Computed values

formula & space group & system & functional & remark & result \\
\hline
aqueous cleavage of the Zn-O bond of Zn(OH)(H2O)2-OZn(OH)(H2O)2 (a cluster model of an oxide of In, Ga, Zn or Sn, such as IGZO or ITO) by HF2⁻ with NH4⁺ & - & with 3 extra waters treated explicitly, 1 mol L⁻¹ preassembled etchant, metal first coordinates the incoming group & ωB97M-V/C-PCM//B3LYP-D4 & this method missed its lab check; the change with temperature is unreliable; the metal has fewer neighbors than in many solids, so may react far more easily than its film; the metal may hold too few waters; ωB97M-V's barriers on metals are below measured ones; forms with a further bridge, which can be much lower, were left out & log10 of the Eyring rate per bond in s⁻¹ (80 °C, 1 mol/L of preassociated etchant) 3.5 \\
rock-salt PbSe & Fm-3m & Mg on Pb's site & r²SCAN+rVV10 with HSE06 band edges & this method missed its lab check & only stable charge 0.00 e \\